compound	symmetry	system	functional	result
Be<sub>2</sub>SrP<sub>2</sub>	I4/mmm, no. 139	(100) facet, 9.1 Å thick film	LDA	electron affinity χ 4.16 eV
Mo<sub>3</sub>Ti<sub>2</sub>	R-3m, no. 166	-	r²SCAN+SOC	volume 15.7 Å^3/atom